Relaxed structures from a DFT study of these cases:
- Mo(CO)6 adsorbed on a full inhibitor layer of ethanethiol (bound by EtSH → C2H5S* + ½ H2; 5.0 per nm²) on bare TiN(100)
- the reaction [C2H5S]* + Mo(CO)6 → [C2H5S]Mo(CO)5* + CO at a full inhibitor layer of ethanethiol (bound by EtSH → C2H5S* + ½ H2; 5.0 per nm²) on bare TiN(100)
- the reaction Mo(CO)6 → Mo(CO)5* + CO* at a full inhibitor layer of ethanethiol (bound by EtSH → C2H5S* + ½ H2; 5.0 per nm²) on bare TiN(100)
- Mo(CO)6 adsorbed on a full inhibitor layer of ethanethiol (bound by EtSH → C2H5S* + ½ H2; 5.0 per nm²), less one molecule per cell, on bare TiN(100)
- the reaction [C2H5S]* + Mo(CO)6 → [C2H5S]Mo(CO)5* + CO at a full inhibitor layer of ethanethiol (bound by EtSH → C2H5S* + ½ H2; 5.0 per nm²), less one molecule per cell, on bare TiN(100)

They can include metastable forms and reference structures, such as a clean host or a free molecule. Learned potentials proposed many of the starting structures, and made any amorphous part.

A slab (C24H45MoN80O6S9Ti80), relaxed in r2SCAN+rVV10 with the first 80 atoms held:
245
Lattice="13.3585 0 0 0 13.3585 0 0 0 30" pbc="T T F"
N 0 0 6
N 6.679 0 6
Ti 4.676 0.668 6
Ti 11.355 0.668 6
N 2.672 1.336 6
N 9.351 1.336 6
Ti 0.668 2.004 6
Ti 7.347 2.004 6
N 5.343 2.672 6
N 12.023 2.672 6
Ti 3.34 3.34 6
Ti 10.019 3.34 6
N 1.336 4.008 6
N 8.015 4.008 6
Ti 6.011 4.676 6
Ti 12.691 4.676 6
N 4.008 5.343 6
N 10.687 5.343 6
Ti 2.004 6.011 6
Ti 8.683 6.011 6
N 0 6.679 6
N 6.679 6.679 6
Ti 4.676 7.347 6
Ti 11.355 7.347 6
N 2.672 8.015 6
N 9.351 8.015 6
Ti 0.668 8.683 6
Ti 7.347 8.683 6
N 5.343 9.351 6
N 12.023 9.351 6
Ti 3.34 10.019 6
Ti 10.019 10.019 6
N 1.336 10.687 6
N 8.015 10.687 6
Ti 6.011 11.355 6
Ti 12.691 11.355 6
N 4.008 12.023 6
N 10.687 12.023 6
Ti 2.004 12.691 6
Ti 8.683 12.691 6
Ti 0 0 8.112
Ti 6.679 0 8.112
N 4.676 0.668 8.112
N 11.355 0.668 8.112
Ti 2.672 1.336 8.112
Ti 9.351 1.336 8.112
N 0.668 2.004 8.112
N 7.347 2.004 8.112
Ti 5.343 2.672 8.112
Ti 12.023 2.672 8.112
N 3.34 3.34 8.112
N 10.019 3.34 8.112
Ti 1.336 4.008 8.112
Ti 8.015 4.008 8.112
N 6.011 4.676 8.112
N 12.691 4.676 8.112
Ti 4.008 5.343 8.112
Ti 10.687 5.343 8.112
N 2.004 6.011 8.112
N 8.683 6.011 8.112
Ti 0 6.679 8.112
Ti 6.679 6.679 8.112
N 4.676 7.347 8.112
N 11.355 7.347 8.112
Ti 2.672 8.015 8.112
Ti 9.351 8.015 8.112
N 0.668 8.683 8.112
N 7.347 8.683 8.112
Ti 5.343 9.351 8.112
Ti 12.023 9.351 8.112
N 3.34 10.019 8.112
N 10.019 10.019 8.112
Ti 1.336 10.687 8.112
Ti 8.015 10.687 8.112
N 6.011 11.355 8.112
N 12.691 11.355 8.112
Ti 4.008 12.023 8.112
Ti 10.687 12.023 8.112
N 2.004 12.691 8.112
N 8.683 12.691 8.112
N 0.005 0.006 10.231
Ti 11.326 0.64 10.21
Ti 4.682 0.682 10.225
N 2.674 1.339 10.236
Ti 7.347 1.999 10.244
Ti 0.68 2.05 10.207
N 12.024 2.673 10.244
Ti 3.356 3.338 10.226
Ti 10.031 3.355 10.24
N 1.342 4.011 10.247
Ti 6.024 4.669 10.229
Ti 12.697 4.698 10.227
N 4.011 5.34 10.246
Ti 1.992 5.995 10.226
Ti 8.675 6.007 10.239
Ti 4.675 7.336 10.237
Ti 0.67 8.699 10.235
Ti 7.352 8.677 10.222
N 5.343 9.343 10.248
Ti 3.338 10.004 10.214
Ti 10.01 10.053 10.235
Ti 12.659 11.346 10.229
Ti 6 11.358 10.23
Ti 2.032 12.68 10.201
Ti 8.703 12.665 10.234
N 9.35 1.332 10.263
N 5.353 2.67 10.26
N 8.023 4.001 10.251
N 10.69 5.349 10.261
N 0.003 6.695 10.269
N 6.678 6.678 10.256
Ti 11.354 7.341 10.262
N 2.667 8.006 10.255
N 9.354 8.019 10.257
N 12.013 9.352 10.267
N 1.333 10.693 10.265
N 8 10.685 10.251
N 4.011 12.021 10.255
N 10.687 12.021 10.275
N 6.686 13.355 10.251
Ti 13.357 0.01 12.195
N 11.419 0.669 12.25
Ti 2.683 1.344 12.233
Ti 12.041 2.698 12.245
Ti 4.006 5.33 12.247
Ti 6.649 0.005 12.265
N 4.672 0.662 12.343
N 0.673 1.989 12.305
N 7.367 1.985 12.344
N 3.348 3.335 12.328
N 10.022 3.307 12.348
Ti 8.03 3.999 12.266
N 6.025 4.682 12.306
N 12.716 4.688 12.302
N 2.019 5.967 12.27
N 8.681 6.013 12.329
Ti 0.021 6.701 12.308
Ti 9.343 7.992 12.263
N 0.636 8.735 12.318
N 7.348 8.69 12.286
Ti 5.33 9.332 12.253
N 3.348 9.97 12.272
N 9.958 10.034 12.274
Ti 1.388 10.707 12.308
N 5.968 11.358 12.307
N 12.722 11.415 12.305
N 1.984 12.738 12.263
N 8.674 12.664 12.28
Ti 9.393 1.294 12.365
N 4.653 7.335 12.363
N 11.353 7.357 12.402
Ti 2.647 8.013 12.421
Ti 12.014 9.386 12.38
Ti 3.985 12.019 12.398
Ti 5.365 2.675 12.496
Ti 1.327 4 12.483
Ti 10.705 5.329 12.482
Ti 6.66 6.688 12.487
Ti 7.979 10.694 12.466
Ti 10.686 12.013 12.719
H 7.429 13.297 14.515
S 9.988 0.282 14.633
H 2.915 2.164 14.6
H 7.384 4.294 14.58
H 8.558 8.45 14.591
S 11.287 10.261 14.583
S 3.056 11.728 14.649
H 5.849 12.442 14.625
H 11.572 2.123 14.708
S 1.824 7.78 14.686
S 1.159 3.809 14.836
S 10.743 4.875 14.814
S 6.653 7.008 14.837
S 7.717 10.92 14.828
H 7.895 2.59 14.882
S 5.496 2.824 14.859
H 9.039 6.738 14.885
H 3.907 9.508 14.857
H 3.186 5.82 14.996
C 6.859 12.514 15.047
H 12.345 0.563 15.081
H 1.364 1.421 15.082
H 12.798 6.091 15.099
H 0.286 10.177 15.106
C 7.205 3.384 15.183
C 8.363 7.543 15.19
C 11.458 1.18 15.257
C 2.039 2.265 15.257
H 11.397 7.131 15.377
H 5.087 10.681 15.45
C 4.029 10.416 15.46
H 12.938 11.745 15.5
C 11.815 6.141 15.582
C 3.05 6.749 15.565
H 4.001 7.287 15.567
C 12.779 10.669 15.555
C 6.77 12.918 16.508
H 6.214 0.496 16.595
C 7.414 3.752 16.641
C 11.316 1.509 16.732
C 2.527 2.286 16.695
C 8.565 7.879 16.656
H 3.221 3.112 16.846
H 8.44 4.103 16.782
H 9.582 8.25 16.813
H 3.051 1.353 16.92
H 10.44 2.14 16.896
H 6.73 4.548 16.936
H 2.501 9.858 16.878
C 3.549 10.164 16.876
H 7.768 13.052 16.928
H 1.69 5.824 16.963
C 2.603 6.42 16.978
H 7.869 8.655 16.974
H 12.425 9.129 17.027
C 12.611 10.205 16.992
O 0.677 13.16 17.037
H 12.198 2.059 17.07
C 11.966 5.896 17.071
H 6.252 12.15 17.085
H 11.21 0.602 17.33
H 7.245 2.886 17.284
H 12.411 4.915 17.254
H 8.415 6.991 17.274
H 4.139 9.369 17.341
H 1.687 2.404 17.384
H 3.381 5.843 17.486
H 12.62 6.653 17.513
H 11.775 10.711 17.479
H 3.651 11.066 17.485
H 10.999 5.937 17.576
H 2.42 7.329 17.554
H 0.164 10.403 17.561
C 1.003 13.003 18.12
O 4.567 0.084 19.303
C 3.485 13.217 19.59
O 2.073 9.666 19.781
C 1.89 10.789 19.873
Mo 1.532 12.804 20.086
C 1.159 1.449 20.344
O 0.939 2.56 20.488
C 12.929 12.373 20.513
O 11.836 12.123 20.729
C 2.032 12.66 22.077
O 2.302 12.591 23.183

A slab (C24H45MoN80O6S9Ti80), relaxed in r2SCAN+rVV10 with the first 80 atoms held:
245
Lattice="13.3585 0 0 0 13.3585 0 0 0 30" pbc="T T F"
N 0 0 6
N 6.679 0 6
Ti 4.676 0.668 6
Ti 11.355 0.668 6
N 2.672 1.336 6
N 9.351 1.336 6
Ti 0.668 2.004 6
Ti 7.347 2.004 6
N 5.343 2.672 6
N 12.023 2.672 6
Ti 3.34 3.34 6
Ti 10.019 3.34 6
N 1.336 4.008 6
N 8.015 4.008 6
Ti 6.011 4.676 6
Ti 12.691 4.676 6
N 4.008 5.343 6
N 10.687 5.343 6
Ti 2.004 6.011 6
Ti 8.683 6.011 6
N 0 6.679 6
N 6.679 6.679 6
Ti 4.676 7.347 6
Ti 11.355 7.347 6
N 2.672 8.015 6
N 9.351 8.015 6
Ti 0.668 8.683 6
Ti 7.347 8.683 6
N 5.343 9.351 6
N 12.023 9.351 6
Ti 3.34 10.019 6
Ti 10.019 10.019 6
N 1.336 10.687 6
N 8.015 10.687 6
Ti 6.011 11.355 6
Ti 12.691 11.355 6
N 4.008 12.023 6
N 10.687 12.023 6
Ti 2.004 12.691 6
Ti 8.683 12.691 6
Ti 0 0 8.112
Ti 6.679 0 8.112
N 4.676 0.668 8.112
N 11.355 0.668 8.112
Ti 2.672 1.336 8.112
Ti 9.351 1.336 8.112
N 0.668 2.004 8.112
N 7.347 2.004 8.112
Ti 5.343 2.672 8.112
Ti 12.023 2.672 8.112
N 3.34 3.34 8.112
N 10.019 3.34 8.112
Ti 1.336 4.008 8.112
Ti 8.015 4.008 8.112
N 6.011 4.676 8.112
N 12.691 4.676 8.112
Ti 4.008 5.343 8.112
Ti 10.687 5.343 8.112
N 2.004 6.011 8.112
N 8.683 6.011 8.112
Ti 0 6.679 8.112
Ti 6.679 6.679 8.112
N 4.676 7.347 8.112
N 11.355 7.347 8.112
Ti 2.672 8.015 8.112
Ti 9.351 8.015 8.112
N 0.668 8.683 8.112
N 7.347 8.683 8.112
Ti 5.343 9.351 8.112
Ti 12.023 9.351 8.112
N 3.34 10.019 8.112
N 10.019 10.019 8.112
Ti 1.336 10.687 8.112
Ti 8.015 10.687 8.112
N 6.011 11.355 8.112
N 12.691 11.355 8.112
Ti 4.008 12.023 8.112
Ti 10.687 12.023 8.112
N 2.004 12.691 8.112
N 8.683 12.691 8.112
N 0.003 0.006 10.231
Ti 11.324 0.639 10.211
Ti 4.682 0.683 10.225
N 2.674 1.339 10.235
Ti 0.678 2.049 10.206
Ti 7.348 2 10.244
N 12.023 2.673 10.245
Ti 3.355 3.337 10.225
Ti 10.032 3.357 10.241
N 1.341 4.01 10.247
Ti 6.025 4.667 10.228
Ti 12.696 4.701 10.228
N 4.01 5.339 10.244
Ti 1.988 5.994 10.225
Ti 8.676 6.007 10.24
Ti 4.678 7.334 10.233
Ti 0.668 8.703 10.234
Ti 7.354 8.677 10.221
N 5.343 9.342 10.247
Ti 3.336 10.004 10.214
Ti 10.01 10.056 10.235
Ti 12.663 11.345 10.234
Ti 6.002 11.355 10.226
Ti 2.027 12.678 10.199
Ti 8.701 12.665 10.235
N 9.349 1.332 10.264
N 5.352 2.67 10.259
N 8.024 4.001 10.252
N 10.691 5.351 10.264
N 0.004 6.697 10.275
N 6.68 6.677 10.255
Ti 11.358 7.341 10.268
N 2.668 8.005 10.254
N 9.357 8.019 10.257
N 12.013 9.353 10.272
N 1.334 10.693 10.269
N 8 10.684 10.251
N 4.01 12.021 10.255
N 10.687 12.022 10.274
N 6.686 13.355 10.25
Ti 13.353 0.008 12.196
Ti 2.681 1.346 12.231
Ti 12.04 2.696 12.246
Ti 4.006 5.326 12.243
Ti 6.649 0.005 12.264
N 4.669 0.66 12.347
N 11.416 0.669 12.252
N 0.672 1.987 12.3
N 7.366 1.986 12.345
N 3.346 3.335 12.329
Ti 8.031 4.001 12.268
N 6.024 4.68 12.303
N 12.716 4.69 12.304
N 2.024 5.96 12.265
N 8.679 6.017 12.334
Ti 0.029 6.703 12.326
Ti 9.347 7.994 12.26
N 0.638 8.743 12.306
N 7.352 8.688 12.287
Ti 5.331 9.329 12.254
N 3.353 9.961 12.268
N 9.956 10.031 12.266
Ti 1.399 10.708 12.337
N 5.965 11.358 12.302
N 12.723 11.414 12.314
N 1.981 12.743 12.25
N 8.67 12.661 12.286
Ti 9.39 1.298 12.366
N 10.023 3.31 12.351
N 4.651 7.332 12.357
N 11.356 7.359 12.411
Ti 2.652 8.012 12.402
Ti 12.028 9.399 12.383
Ti 3.987 12.019 12.378
Ti 5.365 2.673 12.493
Ti 1.323 3.999 12.481
Ti 10.708 5.333 12.49
Ti 6.657 6.688 12.483
Ti 7.969 10.689 12.468
Ti 10.669 12.017 12.719
H 7.393 13.274 14.522
S 9.977 0.295 14.641
H 2.906 2.192 14.603
H 7.357 4.318 14.573
S 1.727 7.761 14.639
H 8.546 8.376 14.643
S 11.187 10.313 14.568
S 2.936 11.681 14.595
H 5.804 12.435 14.627
H 11.571 2.127 14.7
S 1.104 3.788 14.831
S 10.721 4.87 14.818
S 6.564 7.03 14.828
S 7.655 10.892 14.828
H 7.89 2.622 14.883
S 5.488 2.828 14.858
H 3.825 9.478 14.87
H 3.065 5.797 15.042
H 8.931 6.659 14.999
H 12.34 0.561 15.059
H 1.372 1.406 15.073
C 6.814 12.494 15.051
C 11.46 1.184 15.249
C 7.19 3.409 15.181
H 12.72 6.146 15.217
H 0 11.166 15.217
C 2.023 2.268 15.255
C 8.276 7.497 15.255
H 11.277 7.142 15.421
C 3.903 10.397 15.46
H 4.954 10.692 15.475
C 11.713 6.163 15.646
C 2.905 6.735 15.588
H 3.856 7.272 15.624
C 12.435 10.909 15.745
H 12.021 11.825 16.172
H 13.129 8.97 16.41
C 6.729 12.895 16.513
H 6.186 0.48 16.603
C 7.395 3.784 16.637
C 11.342 1.518 16.724
C 2.498 2.296 16.696
C 8.416 7.864 16.72
H 8.418 4.144 16.778
H 2.345 9.841 16.845
C 12.694 9.878 16.831
H 3.043 1.377 16.925
H 10.473 2.153 16.903
H 3.172 3.138 16.856
H 6.703 4.575 16.928
H 1.471 5.851 16.94
H 9.442 8.181 16.926
C 3.388 10.162 16.866
H 7.728 13.015 16.935
H 12.234 2.064 17.046
C 2.39 6.437 16.985
H 7.748 8.686 16.978
O 0.738 13.078 16.959
C 11.781 5.915 17.141
H 6.201 12.132 17.088
H 11.241 0.614 17.329
H 7.234 2.919 17.284
H 12.254 4.953 17.348
H 11.769 9.619 17.35
H 1.651 2.393 17.378
H 8.183 7.005 17.353
H 3.977 9.385 17.361
H 3.134 5.861 17.542
H 2.191 7.359 17.535
H 3.46 11.076 17.462
H 10.783 5.91 17.584
H 12.37 6.698 17.627
H 0.038 10.276 17.569
C 1.007 12.961 18.062
O 4.54 13.339 19.337
C 3.445 13.154 19.6
O 1.92 9.663 19.831
C 1.764 10.791 19.904
Mo 1.466 12.821 20.051
C 1.166 1.488 20.218
O 0.993 2.613 20.301
C 12.836 12.484 20.441
O 11.728 12.298 20.642
C 1.906 12.732 22.06
O 2.149 12.691 23.173

A slab (C18H45N80S9Ti80), relaxed in r2SCAN+rVV10 with the first 80 atoms held:
232
Lattice="13.3585 0 0 0 13.3585 0 0 0 25" pbc="T T F"
N 0 0 6
N 6.679 0 6
Ti 4.676 0.668 6
Ti 11.355 0.668 6
N 2.672 1.336 6
N 9.351 1.336 6
Ti 0.668 2.004 6
Ti 7.347 2.004 6
N 5.343 2.672 6
N 12.023 2.672 6
Ti 3.34 3.34 6
Ti 10.019 3.34 6
N 1.336 4.008 6
N 8.015 4.008 6
Ti 6.011 4.676 6
Ti 12.691 4.676 6
N 4.008 5.343 6
N 10.687 5.343 6
Ti 2.004 6.011 6
Ti 8.683 6.011 6
N 0 6.679 6
N 6.679 6.679 6
Ti 4.676 7.347 6
Ti 11.355 7.347 6
N 2.672 8.015 6
N 9.351 8.015 6
Ti 0.668 8.683 6
Ti 7.347 8.683 6
N 5.343 9.351 6
N 12.023 9.351 6
Ti 3.34 10.019 6
Ti 10.019 10.019 6
N 1.336 10.687 6
N 8.015 10.687 6
Ti 6.011 11.355 6
Ti 12.691 11.355 6
N 4.008 12.023 6
N 10.687 12.023 6
Ti 2.004 12.691 6
Ti 8.683 12.691 6
Ti 0 0 8.112
Ti 6.679 0 8.112
N 4.676 0.668 8.112
N 11.355 0.668 8.112
Ti 2.672 1.336 8.112
Ti 9.351 1.336 8.112
N 0.668 2.004 8.112
N 7.347 2.004 8.112
Ti 5.343 2.672 8.112
Ti 12.023 2.672 8.112
N 3.34 3.34 8.112
N 10.019 3.34 8.112
Ti 1.336 4.008 8.112
Ti 8.015 4.008 8.112
N 6.011 4.676 8.112
N 12.691 4.676 8.112
Ti 4.008 5.343 8.112
Ti 10.687 5.343 8.112
N 2.004 6.011 8.112
N 8.683 6.011 8.112
Ti 0 6.679 8.112
Ti 6.679 6.679 8.112
N 4.676 7.347 8.112
N 11.355 7.347 8.112
Ti 2.672 8.015 8.112
Ti 9.351 8.015 8.112
N 0.668 8.683 8.112
N 7.347 8.683 8.112
Ti 5.343 9.351 8.112
Ti 12.023 9.351 8.112
N 3.34 10.019 8.112
N 10.019 10.019 8.112
Ti 1.336 10.687 8.112
Ti 8.015 10.687 8.112
N 6.011 11.355 8.112
N 12.691 11.355 8.112
Ti 4.008 12.023 8.112
Ti 10.687 12.023 8.112
N 2.004 12.691 8.112
N 8.683 12.691 8.112
N 0.003 0.006 10.228
Ti 11.323 0.639 10.209
Ti 4.68 0.682 10.226
N 2.673 1.338 10.235
Ti 7.345 1.999 10.244
Ti 0.679 2.051 10.204
N 12.022 2.673 10.243
Ti 3.356 3.337 10.225
Ti 10.03 3.357 10.239
N 1.341 4.01 10.248
Ti 6.024 4.669 10.228
Ti 12.695 4.701 10.229
N 4.011 5.34 10.246
Ti 1.99 5.993 10.226
Ti 8.677 6.008 10.239
Ti 4.677 7.334 10.235
Ti 0.67 8.701 10.238
Ti 7.354 8.676 10.222
N 5.343 9.342 10.247
Ti 3.336 10.003 10.213
Ti 10.012 10.055 10.239
Ti 12.662 11.345 10.231
Ti 6 11.357 10.228
Ti 2.03 12.679 10.199
Ti 8.701 12.665 10.234
N 9.348 1.333 10.262
N 5.352 2.67 10.259
N 8.023 4.001 10.251
N 10.691 5.351 10.263
N 0.004 6.696 10.274
N 6.68 6.677 10.256
Ti 11.357 7.343 10.269
N 2.667 8.004 10.254
N 9.357 8.02 10.259
N 12.014 9.353 10.274
N 1.334 10.693 10.268
N 8.001 10.685 10.252
N 4.01 12.02 10.255
N 10.687 12.022 10.272
N 6.685 13.355 10.25
Ti 13.354 0.007 12.19
N 11.415 0.669 12.25
Ti 2.68 1.343 12.234
Ti 12.038 2.696 12.243
Ti 4.007 5.327 12.246
Ti 6.647 0.005 12.265
N 4.669 0.659 12.346
N 0.667 1.989 12.29
N 7.362 1.987 12.347
N 3.348 3.332 12.322
N 10.021 3.31 12.349
Ti 8.028 4 12.266
N 6.025 4.681 12.306
N 12.716 4.687 12.307
N 2.022 5.958 12.271
N 8.682 6.015 12.329
Ti 0.023 6.701 12.319
Ti 9.349 7.994 12.266
N 0.64 8.739 12.317
N 7.35 8.691 12.286
Ti 5.33 9.331 12.252
N 3.352 9.963 12.266
N 9.961 10.032 12.279
Ti 1.398 10.706 12.328
N 5.966 11.357 12.305
N 12.724 11.415 12.303
N 1.981 12.74 12.258
N 8.671 12.664 12.282
Ti 9.387 1.3 12.363
N 4.655 7.333 12.361
N 11.356 7.36 12.41
Ti 2.651 8.011 12.41
Ti 12.028 9.405 12.386
Ti 3.984 12.019 12.387
Ti 5.361 2.674 12.497
Ti 1.327 3.994 12.481
Ti 10.705 5.329 12.488
Ti 6.661 6.689 12.485
Ti 7.974 10.692 12.466
Ti 10.673 12.025 12.722
H 7.405 13.298 14.501
S 9.973 0.317 14.637
H 2.915 2.036 14.568
H 7.359 4.281 14.587
H 8.551 8.464 14.585
S 11.249 10.375 14.588
S 2.98 11.673 14.619
H 5.822 12.45 14.621
H 11.515 2.191 14.676
S 1.804 7.746 14.662
H 1.295 1.302 14.773
S 1.187 3.705 14.837
S 10.734 4.893 14.822
S 6.653 7.014 14.834
H 3.901 9.479 14.829
S 7.686 10.922 14.828
H 7.848 2.577 14.911
S 5.452 2.838 14.862
H 3.144 5.763 14.945
H 9.038 6.753 14.876
H 12.334 0.646 15.019
C 6.834 12.52 15.039
C 1.971 2.084 15.138
H 12.803 6.077 15.111
H 0.077 11.284 15.11
C 11.44 1.244 15.225
C 7.165 3.381 15.199
C 8.361 7.555 15.184
H 11.419 7.148 15.35
C 3.981 10.386 15.44
H 5.027 10.695 15.436
C 3.017 6.687 15.526
H 3.973 7.215 15.536
C 11.816 6.155 15.58
C 12.542 11.032 15.69
H 12.135 11.955 16.111
H 13.3 9.126 16.379
C 6.754 12.936 16.498
H 6.205 0.519 16.577
C 2.296 1.858 16.603
C 8.566 7.889 16.65
H 2.742 0.868 16.729
C 11.335 1.572 16.702
C 7.366 3.763 16.654
H 8.394 4.106 16.799
H 9.584 8.257 16.804
H 2.481 9.735 16.845
C 12.873 10.041 16.794
H 10.443 2.17 16.895
H 6.688 4.571 16.935
H 1.636 5.775 16.914
C 2.567 6.342 16.933
C 3.508 10.101 16.852
H 7.754 13.066 16.912
H 12.206 2.156 17.008
H 3.006 2.607 16.954
H 7.872 8.666 16.97
C 11.943 5.942 17.077
H 6.232 12.175 17.082
H 1.393 1.918 17.212
H 11.282 0.665 17.308
H 7.184 2.907 17.306
H 12.383 4.967 17.29
H 8.416 7.001 17.266
H 4.144 9.337 17.307
H 3.327 5.729 17.425
H 11.978 9.784 17.364
H 12.587 6.712 17.51
H 2.416 7.245 17.528
H 0.245 10.478 17.479
H 3.555 10.999 17.471
H 10.968 5.995 17.565

A slab (C24H45MoN80O6S9Ti80), relaxed in r2SCAN+rVV10 with the first 80 atoms held:
245
Lattice="13.3585 0 0 0 13.3585 0 0 0 30" pbc="T T F"
N 0 0 6
N 6.679 0 6
Ti 4.676 0.668 6
Ti 11.355 0.668 6
N 2.672 1.336 6
N 9.351 1.336 6
Ti 0.668 2.004 6
Ti 7.347 2.004 6
N 5.343 2.672 6
N 12.023 2.672 6
Ti 3.34 3.34 6
Ti 10.019 3.34 6
N 1.336 4.008 6
N 8.015 4.008 6
Ti 6.011 4.676 6
Ti 12.691 4.676 6
N 4.008 5.343 6
N 10.687 5.343 6
Ti 2.004 6.011 6
Ti 8.683 6.011 6
N 0 6.679 6
N 6.679 6.679 6
Ti 4.676 7.347 6
Ti 11.355 7.347 6
N 2.672 8.015 6
N 9.351 8.015 6
Ti 0.668 8.683 6
Ti 7.347 8.683 6
N 5.343 9.351 6
N 12.023 9.351 6
Ti 3.34 10.019 6
Ti 10.019 10.019 6
N 1.336 10.687 6
N 8.015 10.687 6
Ti 6.011 11.355 6
Ti 12.691 11.355 6
N 4.008 12.023 6
N 10.687 12.023 6
Ti 2.004 12.691 6
Ti 8.683 12.691 6
Ti 0 0 8.112
Ti 6.679 0 8.112
N 4.676 0.668 8.112
N 11.355 0.668 8.112
Ti 2.672 1.336 8.112
Ti 9.351 1.336 8.112
N 0.668 2.004 8.112
N 7.347 2.004 8.112
Ti 5.343 2.672 8.112
Ti 12.023 2.672 8.112
N 3.34 3.34 8.112
N 10.019 3.34 8.112
Ti 1.336 4.008 8.112
Ti 8.015 4.008 8.112
N 6.011 4.676 8.112
N 12.691 4.676 8.112
Ti 4.008 5.343 8.112
Ti 10.687 5.343 8.112
N 2.004 6.011 8.112
N 8.683 6.011 8.112
Ti 0 6.679 8.112
Ti 6.679 6.679 8.112
N 4.676 7.347 8.112
N 11.355 7.347 8.112
Ti 2.672 8.015 8.112
Ti 9.351 8.015 8.112
N 0.668 8.683 8.112
N 7.347 8.683 8.112
Ti 5.343 9.351 8.112
Ti 12.023 9.351 8.112
N 3.34 10.019 8.112
N 10.019 10.019 8.112
Ti 1.336 10.687 8.112
Ti 8.015 10.687 8.112
N 6.011 11.355 8.112
N 12.691 11.355 8.112
Ti 4.008 12.023 8.112
Ti 10.687 12.023 8.112
N 2.004 12.691 8.112
N 8.683 12.691 8.112
N 0.001 0.004 10.236
Ti 11.327 0.636 10.216
Ti 4.682 0.674 10.228
N 2.673 1.332 10.232
Ti 0.672 2.039 10.205
Ti 7.341 2.002 10.236
Ti 3.351 3.333 10.221
Ti 10.033 3.36 10.236
N 1.337 4.003 10.246
Ti 6.023 4.661 10.219
Ti 12.694 4.698 10.225
N 4.009 5.338 10.24
Ti 1.982 5.988 10.22
Ti 8.673 6.014 10.237
Ti 4.684 7.334 10.223
Ti 0.663 8.71 10.231
Ti 7.362 8.687 10.223
Ti 3.338 10.004 10.22
Ti 6.012 11.348 10.24
Ti 12.659 11.347 10.246
Ti 2.019 12.667 10.198
Ti 8.7 12.669 10.235
N 9.348 1.338 10.258
N 5.348 2.666 10.255
N 12.021 2.671 10.253
N 8.023 4.005 10.25
N 10.688 5.353 10.262
N 0.004 6.695 10.28
N 6.681 6.68 10.253
Ti 11.364 7.338 10.268
N 2.665 8.002 10.255
N 9.363 8.027 10.26
N 5.347 9.341 10.253
N 12.01 9.351 10.259
Ti 10.023 10.074 10.255
N 1.334 10.691 10.27
N 8.011 10.688 10.255
N 4.011 12.014 10.268
N 10.687 12.03 10.255
N 6.684 13.354 10.25
Ti 2.685 1.342 12.22
Ti 4.003 5.316 12.234
N 2.032 5.937 12.245
N 1.987 12.741 12.249
Ti 0.016 13.357 12.208
N 11.419 0.674 12.3
N 0.681 1.971 12.281
N 7.359 1.995 12.337
Ti 12.041 2.692 12.258
N 3.333 3.33 12.337
N 10.015 3.317 12.336
Ti 8.022 4.022 12.263
N 6.018 4.678 12.299
N 12.704 4.699 12.305
N 8.66 6.032 12.338
N 4.637 7.325 12.317
Ti 9.346 7.996 12.256
N 7.375 8.697 12.282
N 0.637 8.752 12.259
Ti 5.355 9.322 12.27
Ti 12.017 9.394 12.346
N 3.362 9.942 12.272
N 10.01 10.063 12.346
N 5.979 11.35 12.33
N 12.71 11.39 12.343
N 8.663 12.679 12.269
Ti 6.638 13.352 12.263
N 4.664 0.65 12.358
Ti 9.342 1.34 12.356
Ti 0.039 6.685 12.361
Ti 6.65 6.689 12.449
N 11.354 7.349 12.4
Ti 2.649 8.013 12.365
Ti 1.395 10.708 12.386
Ti 3.98 11.994 12.37
Ti 5.364 2.665 12.483
Ti 1.316 3.991 12.474
Ti 10.701 5.346 12.485
Ti 8.019 10.697 12.477
Ti 10.703 12.16 12.822
S 1.435 7.64 14.492
H 7.187 13.189 14.508
S 9.679 0.38 14.602
H 7.16 4.442 14.568
S 2.658 11.512 14.554
S 6.228 7.174 14.747
C 11.693 11.557 14.722
H 2.747 2.363 14.756
S 5.454 2.769 14.837
S 0.788 3.806 14.775
S 10.526 4.848 14.787
H 3.565 9.316 14.799
S 7.811 10.871 14.843
H 5.762 12.153 14.847
H 11.141 2.282 14.913
S 11.359 9.669 14.894
H 7.853 2.83 14.961
H 8.405 8.157 14.988
H 2.675 5.682 15.136
C 6.795 12.365 15.134
C 7.061 3.547 15.205
H 12.382 6.257 15.339
H 8.415 6.438 15.431
C 10.855 1.419 15.521
C 1.972 2.606 15.493
C 7.86 7.374 15.537
C 3.255 10.079 15.519
O 12.454 12.064 15.514
C 2.517 6.665 15.588
H 3.477 7.186 15.618
H 11.746 0.825 15.724
H 1.409 1.692 15.705
H 10.837 7.029 15.718
C 11.398 6.093 15.786
H 2.366 9.686 16.014
H 5.331 10.442 16.016
H 12.847 8.297 16.135
C 12.334 9.232 16.35
H 13.097 10.009 16.429
H 3.249 4.025 16.489
C 4.371 10.316 16.516
H 9.21 2.333 16.58
C 6.872 12.832 16.575
H 6.229 0.346 16.71
C 2.63 3.165 16.742
C 7.138 3.985 16.656
C 10.182 1.896 16.798
H 7.897 13.099 16.834
H 8.111 4.44 16.857
H 6.357 4.718 16.867
H 1.007 5.95 16.959
C 1.923 6.543 16.98
C 7.706 7.78 16.991
H 7.209 8.748 17.068
H 4.458 9.428 17.149
H 3.284 2.418 17.192
C 11.537 5.623 17.222
H 4.188 11.174 17.16
O 3.236 0.034 17.26
H 10.786 2.663 17.281
H 7.006 3.135 17.327
H 12.103 4.692 17.263
H 6.54 12.045 17.253
C 2.133 13.082 17.303
H 1.698 7.528 17.396
H 10.033 1.071 17.497
H 1.882 3.473 17.472
H 7.119 7.042 17.539
H 8.683 7.862 17.471
H 10.772 8.307 17.519
C 11.45 9.157 17.581
H 10.558 5.451 17.677
H 2.629 6.05 17.652
H 10.842 10.053 17.692
C 13.181 1.267 17.758
H 12.066 6.366 17.823
Mo 0.201 12.626 17.789
O 13.091 2.391 17.969
C 0.894 10.77 18.274
H 12.059 9.035 18.48
C 11.683 12.331 18.563
O 1.386 9.823 18.697
O 10.68 12.253 19.108
C 0.757 13.034 19.592
O 1.084 13.28 20.67
